DFT results

a regular Al-O bond near the interface of Al2O3 on As-terminated In0.5Ga0.5As(001), 1.0 Å into the amorphous Al2O3 from interface 1, the upper As-terminated (001) face of In0.5Ga0.5As against Al2O3, total charge 0, reaction: Al-O + HCl → Al-Cl + H-O by r2SCAN meta-GGA (remark: one path at one site in one model; the bonds that change differ from those named; an end point may not be fully relaxed; the path dips below its start; not checked against measurements) => initial-state energy relative to the isolated neutral site and gas-phase HCl 0.76 eV